Computed values

| Crystal | Symmetry | Case | Theory | Remark | Result |
|---|---|---|---|---|---|
| w-GaN:Y with Y at 8.33% of cation sites | - | ε = +2% (biaxial), (0001) film, Ga<sub>44</sub>Y<sub>4</sub>N<sub>48</sub> SQS supercell, collective wurtzite-to-wurtzite inversion via the layered-hexagonal geometry | HSE06 on r2SCAN+rVV10 geometries | not checked against measurements | polarization switching barrier 421.5 meV per formula unit |
| beta-Ga2O3 | C2/m | F on O's site next to a vacancy of Ga, charge 0, spin 1, on the Ga site with 4 O at a mean 1.84 Å and the O site with 3 Ga at a mean 1.91 Å, about C1 symmetry, nucleus: Ga with 6 O at 1.89 to 2.03 Å, part of the defect, 3.69 Å from the atom with the most spin | DD-PBE0 on HSE06 geometries | - | ⁶⁹Ga nuclear quadrupole coupling eQV_zz/h 17.5 MHz; atomic spin population (Voronoi partitioning) -0.011 electrons |
| hydroxylated monoclinic ZrO<sub>2</sub>(-111) with 4.5 bridging OH nm⁻² | - | reaction [C2H3O2]* + MoCl5 → Cl* + [C2H3O2]MoCl4* at a full inhibitor layer of acetic acid (bound by AcOH + OH* → C2H3O2* + H2O; 4.5 per nm²), less one molecule per cell,, 1.33 nm² supercell, gas pressure 10 Pa | transition-state theory on r2SCAN+rVV10 | not checked against measurements; from a constrained structure, not a true saddle; the true top may be higher; with estimated vibrations | log10 of the frequency factor for reaction of the adsorbed molecule in s⁻¹ at 400 °C 13.2; common logarithm of the forward reaction rate coefficient (per second, from the adsorbed state) at 400 °C 12.9 |
| reaction cyclo[C(C(C)(CH2))CH(O)CC(C)CHCH]* → CH2C(C)CCHCHC(C)CCHO* on Ru(0001) | - | - | RPBE//rev-vdW-DF2 | not checked against measurements | reaction energy E<sub>rxn</sub>, non-interacting separate adsorbates -0.74 eV |
| free-standing (01-11) film of 6 cation layers cut from hexagonal (P-3m1) La2O3 | - | planes indexed in a 3.9 × 3.9 × 6.1 Å lattice, (2×1) surface mesh, loading of 3 HCl/55 Å² on each face | one-shot HSE06 on r2SCAN+rVV10 orbitals and geometries | not checked against measurements | E<sub>surf</sub> (mean of both faces, relative to the crystal and free HCl at 0 K) -0.85 J/m2; energy relative to the bulk hexagonal (P-3m1) phase and free HCl at 0 K -242.1 meV per cation; adsorption energy per HCl relative to the bare film (negative if favorable) -1.735 eV |
| wurtzite ZnO | P63mc | Pd on Zn's site, net spin 3 μB at charge +1 and 2 μB at charge 0 | HSE06 hybrid DFT | such energies were too low in their lab check | vertical emission energy for recombination of a conduction band electron with the defect in charge state +1 0.57 eV; E<sub>abs</sub> for electron photoemission to the conduction band from q = 0 (vertical) 2.15 eV; vertical optical emission energy, defect to valence band, charge 0 before capture 0.40 eV; vertical optical transition energy for hole ionization at q = +1 1.98 eV |
| dried a-SiO<sub>2</sub> with strained, exposed Si atoms and 1.4 free OH groups per nm² | - | Si atom (bonded to 3 C and N; one of 2 alike) of intact adsorbed SiMe3(NHSiMe3), at a coverage of 0.69/nm² | r2SCAN ΔSCF on r2SCAN+rVV10 geometries | its lab check passed, but had no case like this; one small patch, and a learned potential made the glass; the surface is metastable, as it has a lower form | binding energy E<sub>b</sub> of the silicon 2p3/2 level with respect to the vacuum level of the surface without adsorbates (calibrated to one measured line) 107.14 eV; Si 2p3/2 BE shift from the substrate signal -1.67 eV; initial-state component of the Si 2p3/2 binding energy shift with respect to the substrate line -1.21 eV; relaxation contribution to the Si 2p3/2 chemical shift with respect to the substrate peak -0.46 eV |
| gas-phase reaction Al(CH3CH(CH2)CH3)2(N(CH3)2) → Al(CH3CH(CH2)CH3)(N(CH3)2)(CH3) + CH3CHCH2 | - | - | r2SCAN-D4//PBE0-D3(BJ) | not checked against measurements | 298 K enthalpy of reaction 77.9 kJ/mol |
| yttrium- and gadolinium-doped Pca2_1 Hf<sub>0.5</sub>Zr<sub>0.5</sub>O<sub>2</sub> with the two dopants on 6.25% and 6.25% of the cation sites respectively and 3.12% of the O sites vacant for charge compensation | - | zero stress, one Hf<sub>14</sub>Zr<sub>14</sub>Y<sub>2</sub>Gd<sub>2</sub>O<sub>62</sub> special quasirandom structure (SQS) | DFT (PBEsol) | - | mean static dielectric constant at fixed strain 25.7; ε<sub>a</sub> at fixed strain (static, long axis) 21.8; ε<sub>b</sub> at fixed strain (static) 25.9; ε<sub>33</sub>^S (static, polar axis c) 29.5 |
| a-InGaZnO<sub>4</sub> with a surface OH coverage of 6.9 per nm² | - | reaction Ru(tmm)(CO)3 → Ru(tmm)(CO)2* + CO (Ru(tmm)(CO)3 = tricarbonyl(trimethylenemethane)ruthenium) at a full inhibitor layer of (dimethylamino)trimethylsilane (bound by SiMe3(NMe2) + H* → SiC3H9* + C2H7N; 3.4 per nm²), less one molecule per cell,, surface cell area 1.16 nm² | r2SCAN+rVV10 | not checked against measurements; one patch of a glass that a learned potential made; the slab has a lower form | reaction energy to the adsorbed products, relative to the separated reactants 1.58 eV; reaction energy to the fully separated products, referenced to the separated reactants 1.57 eV |
| bare Mo(110) | - | Cl atom (in Cl3Mo; bonded to Mo, and to Mo of the surface) of the adsorbed product of the step MoCl4* → MoCl3* + Cl* (earlier: MoCl5 dissociates at its bond to Cl), coverage 0.89 per nm² | r2SCAN on r2SCAN+rVV10 geometries | the product may have lower forms | initial-state Bader charge of Cl (no core hole) -0.61 e; Bader charge on core-ionised Cl, counting the hole's positive charge -0.06 e; Bader electrons gained by the adsorbate upon core-hole creation (overestimates the charge transfer) 0.72 |
| the aqueous equilibrium [Ni(C3H4N2)(H2O)5]²⁺ ⇌ [Ni(C3H4N2)(OH)(H2O)4]⁺ + H⁺ | - | ligand, in any protonation state: pyrazole | r2SCAN-D4/SMD//B3LYP-D4 with 12 explicit outer waters | the same calculation in ωB97M-V/SMD missed its lab check; the method's mean absolute error on like measurements is 2.6 log units | pK_a at 25 °C 6.0 |
| Cl atom elimination from GeHCl upon gas-phase electron capture to leave the GeH⁻ anion | - | - | ωB97M-V//ωB97X-D3(BJ) | not checked against measurements | thermochemical threshold at 0 K 2.97 eV |
| AlCl/IrAl(110), Al/Ir-terminated surface | - | supercell area of 1.02 nm² | optB88-vdW//rev-vdW-DF2 | not checked against measurements; the surface itself rearranges | mean adsorption energy per adsorbate at 9.8 per nm² (negative values mean binding) -2.62 eV |
| CdSe | F-43m | (111) lamella of four hexagonal-stacked layers, two interfaces together, periodic repeat of 57 Å | TASK on r2SCAN geometries | not checked against measurements; a shift away from the gap comes only from the repetition | calculated bandgap narrowing 0.004 eV; ΔE<sub>VBM</sub> (E<sub>VBM</sub> minus that of the perfect crystal) 0.018 eV; E<sub>CBM</sub> − E<sub>CBM</sub>(perfect crystal) 0.014 eV |
| Ag adatom on free-standing 1L 1H-WSe<sub>2</sub> with one top-face Se atom exchanged for O | - | at the saddle point for penetration through the sheet | r2SCAN+rVV10 | - | shortest Ag–Se interatomic distance 2.53 angstrom; sheet deformation energy 5.67 eV |
| amorphous-phase CaMgSi<sub>2</sub>O<sub>6</sub> | - | reaction Mg-O + H2O → Mg-OH + H-O of one molecule with one Mg-O bond, minimum over the sampled bonds of this type | r2SCAN on r2SCAN+rVV10 geometries | barely checked against measurements; a learned potential made the glass; probably about 0.2 eV too low, to judge by coupled cluster on molecules; the search is unsure in glasses with a metal; the molecule may have easier ways to react; the attacked bond doesn't fully break; includes a lasting rearrangement of the glass | transition-state energy relative to the gas-phase molecule and pristine glass -0.71 eV |
| one N2 molecule on free-standing monolayer 1H-MoS2 with one Mo vacancy | - | - | HSE06-D3(BJ) on r2SCAN+rVV10 geometries | r2SCAN+rVV10 missed its lab check on the few such cases measured | adsorption energy E<sub>ads</sub> in the physisorbed state (negative when bound) -0.142 eV |
| 3C-SiC (F-43m) with Te on 0.926% of the Si sites (4.5×10²⁰ cm⁻³) | - | periodic array of neutral dopants, at the undoped r2SCAN lattice, no spin-orbit coupling | LAK on r2SCAN geometries | not checked against measurements | electron Fermi energy (E<sub>F</sub> − E<sub>c</sub>) with the donors replaced by host atoms and their electrons compensated by jellium 0.457 eV |
| aqueous [SbCl<sub>2</sub>(OH)<sub>4</sub>]⁻/[SbCl<sub>2</sub>(OH)<sub>2</sub>]⁻ redox couple (reduction consumes 2 H⁺ and 2 e⁻ and releases 2 H<sub>2</sub>O) | - | - | DLPNO-CCSD(T)/CBS//B3LYP-D4 plus ωB97M-V/SMD solvation with no outer waters | the same calculation in ωB97M-V/SMD missed its lab check; the method's mean absolute error on like measurements is 0.29 V | standard potential E° vs. SHE 0.73 V |
| Si<sub>4</sub>O<sub>5</sub>N<sub>2</sub>/Si(001) interface | - | Si dangling bond (backed by three Si, a model of the Pb1 centre) near the interface, 1.0 Å into the Si from interface 2, total charge -1, reaction: Si-H → bare Si + H in a nearby bond | HSE06 hybrid DFT | one path at one site in one model; the products have a lower arrangement; a carrier stays in the bands, so the reacting atoms have another charge; this method missed its lab check | reverse barrier 0.36 eV; ΔE = E<sub>final</sub> − E<sub>initial</sub> 2.12 eV |
| interstitial O in non-crystalline In-Ga oxide of metal ratio In:Ga = 3:1 | - | site forming a peroxide in charge state 0, one O bonded to Ga (1.90 Å) and two In (2.24 and 2.45 Å), the other to two In (2.18 and 2.28 Å) | DD-PBE0 | a learned potential made the glass; not checked against measurements, and a related check on crystals missed; a single hole may be bound too weakly; one site in one model | E<sub>CBM</sub> - E(0/-1) 0.25 eV; E<sub>CBM</sub> - E(-1/-2) 1.49 eV; E(0/-1) - E<sub>VBM</sub> 2.75 eV; E(-1/-2) - E<sub>VBM</sub> 1.51 eV |
| amorphous-phase Si<sub>2</sub>N<sub>2</sub>O | - | reaction Si-N + H2O → Si-OH + H-N of one molecule with one Si-N bond, single typical site: bond length 1.75 Å, Si under attack with 4 N neighbors, departing N with 3 Si neighbors and angles to the bond of 109° and 121° | PBE0-D3(BJ) on r2SCAN+rVV10 geometries | not checked against measurements; a learned potential made the glass | reactant complex energy with respect to the isolated molecule and the empty glass -0.29 eV |
| RuLu | Pm-3m | - | r2SCAN + spin-orbit coupling | not checked against measurements | squared Drude plasma energy 52.5 eV² |